Within r2SCAN ΔSCF, a pair made of a Ti-for-Hf substitution and a Zr-for-Hf substitution in m-HfO<sub>2</sub> (charge 0, atom: O with 1 Ti at 1.92 Å, 1 Zr at 2.09 Å and 1 Hf at 2.16 Å, 1.9 Å from the defect) (remark: such values missed their lab check) is found to have a core-level O 1s binding-energy shift (relative to the same site in the perfect crystal) of -0.05 eV, a core-level O 1s binding-energy shift (relative to the mean over O's sites in the perfect crystal) of -0.29 eV, an initial-state part of the O 1s shift (relative to the same site in the perfect crystal) of 0.29 eV and a final-state (screening) part of the O 1s shift (relative to the same site in the perfect crystal) of -0.34 eV.
An O atom (bonded to 2 Al at 1.70 to 1.71 Å with an angle of 111°; 0.0 Å from the defect's centre; 1.6 Å into the amorphous Al2O3 from the interface) at an O dangling bond (backed by two Al) (charge -1; 1.6 Å into the amorphous Al2O3 from the interface) in a stack of amorphous Al<sub>2</sub>O<sub>3</sub> on single-layer MoS<sub>2</sub> was studied in HSE06 ΔSCF on HSE06+D3(BJ) geometries (remark: atoms' shifts narrowly missed their lab check; one small model of the interface), where its core-level O 1s binding-energy shift (relative to the same atom without the defect) equals -4.29 eV.
Within r2SCAN ΔSCF, the O atom (of those within 4 Å) whose 1s level changes most at an O vacancy (charge 0) in amorphous In-Ga-Zn oxide (In:Ga:Zn = 5:1:6) (remark: not checked against measurements; a learned potential made the glass; some sites may ionize in a larger cell; some sites include a lasting rearrangement of the glass) is found to have a core-level O 1s binding-energy shift (relative to its element's mean in the defect-free film, mean over 26 sites) of 0.14 eV, a core-level O 1s binding-energy shift (relative to its element's mean in the defect-free film, lowest of 26 sites) of -1.26 eV, a core-level O 1s binding-energy shift (relative to its element's mean in the defect-free film, highest of 26 sites) of 0.87 eV, a scatter (1σ) of the core-level O 1s binding-energy shift (over 26 sites) of 0.45 eV, a core-level O 1s binding-energy shift (relative to its element's mean in the defect-free film, mean over the 3 sites where it's bonded to 1 Ga and 3 Zn) of 0.45 eV and a core-level O 1s binding-energy shift (relative to its element's mean in the defect-free film, mean over the 3 sites where it's bonded to 2 In, 1 Ga and 1 Zn) of 0.37 eV.
Within HSE06 ΔSCF, an O atom (bonded to 2 Zn at 1.92 to 2.20 Å and 2 In at 2.19 Å; 2.5 Å from the defect's centre; 3.2 Å into the amorphous In3GaZn2O8 from the interface) at an O vacancy (charge +2; 5.2 Å into the amorphous In3GaZn2O8 from the interface) in a stack of a-Al<sub>2</sub>O<sub>3</sub>-coated a-In<sub>3</sub>GaZn<sub>2</sub>O<sub>8</sub> (remark: atoms' shifts narrowly missed their lab check; one small model of the interface; includes a wider rearrangement of the stack) is found to have a core-level O 1s binding-energy shift (relative to the same atom without the defect) of 0.73 eV.
Within LAK ΔSCF on r2SCAN geometries, an O atom (of a hydroxyl; neighbours Zn at 1.95 Å (which has 5 O), In at 2.10 Å (6 O); H at 0.983 Å; 0.98 Å from the defect) at interstitial H (charge +1; as a hydroxyl; nearest metals Zn at 2.3 Å, In at 2.6 Å, Ga at 2.8 Å, Zn at 2.9 Å and Ga at 2.9 Å) in amorphous mixed oxide of indium, gallium and zinc in the atomic proportions 1:3:2 (remark: a learned potential made the glass; includes a lasting rearrangement of the glass; without the cell's charged background, about 0.2 eV higher per unit of positive charge) is found to have a core-level O 1s binding-energy shift (relative to its element's mean in the defect-free film) of 0.73 eV.
An O atom (bonded to H and C, and to 2 Ta of the surface) of intact adsorbed hexafluoroacetylacetone (enol) on uncovered (110) face of tantalum (θ = 0.81 nm⁻²) was studied in RPBE ΔSCF on r2SCAN+rVV10 geometries (remark: not checked against measurements), where its core-level O 1s binding-energy shift (relative to O bonded to H and C in gaseous Hhfac, after adding the adsorbate-free surface's work function) equals -1.39 eV.
Within HSE06 ΔSCF, an O atom (bonded to 3 Si at 1.80 to 1.86 Å; 4.7 Å from the defect's centre; 4.7 Å into the amorphous SiO2 from the other interface) at an O vacancy (charge +2; 4.6 Å into the amorphous SiO2 from the interface) in a stack of Hf<sub>0.5</sub>Zr<sub>0.5</sub>O<sub>2</sub> (orthorhombic, (100) orientation) on SiO<sub>2</sub> (amorphous) (remark: atoms' shifts narrowly missed their lab check; one small model of the interface; the alloy is an ordered stand-in; atoms move off their sites; not converged with the cell's size) is found to have a core-level O 1s binding-energy shift (relative to the same atom without the defect) of 2.71 eV.
An O atom (neighbours Ga at 1.96 Å (which has 4 O), Ga at 2.00 Å (4 O), In at 2.15 Å (5 O), In at 2.23 Å (6 O); 2.98 Å from the defect) at an O vacancy (charge +2; the missing O was bonded to 1 In and 2 Ga; nearest metals In at 2.2 Å, Ga at 2.4 Å, Ga at 2.8 Å, In at 2.9 Å and In at 3.4 Å) in indium gallium oxide (amorphous, 1 In per 1 Ga) was studied in LAK ΔSCF on r2SCAN geometries (remark: not checked against measurements; a learned potential made the glass; includes a lasting rearrangement of the glass; without the cell's charged background, about 0.2 eV higher per unit of positive charge), where its core-level O 1s binding-energy shift (relative to its element's mean in the defect-free film) equals 1.03 eV.